Computed values

- monolayer SnSe in the SnS structure, ε_biaxial = +2%, nonpolar geometry using the polar state's lattice vectors: LDA (remark: not checked against measurements) energy relative to the polar form 5.83 meV per 4-atom cell
- an SnS-type monolayer of GeSe, at -2% biaxial strain, in a form with no polar shift, on the polar form's lattice: PBEsol (remark: not checked against measurements) energy relative to the polar form 11.42 meV per 4-atom cell
- an SnS-type monolayer of SnS, lowest form kept from a search in a 2×2 cell, on the polar form's lattice, space group Pc: r2SCAN+rVV10 (remark: not checked against measurements; only roughly relaxed, and may have returned to the polar or another known form) energy relative to the polar form 28.00 meV per 4-atom cell, magnitude of the electrostatic potential step across it 0.000 V, thickness between its outer atomic planes 2.96 Å
- an SnS-type monolayer of GeS, at +1% biaxial strain, in a form with no polar shift, on the polar form's lattice: LDA (remark: not checked against measurements) energy relative to the polar form 101.10 meV per 4-atom cell
- an SnS-type monolayer of SnTe, at +2% biaxial strain, in a form with the polar displacement turned along the zigzag axis, on the polar form's lattice: r2SCAN (remark: not checked against measurements) energy relative to the polar form 50.98 meV per 4-atom cell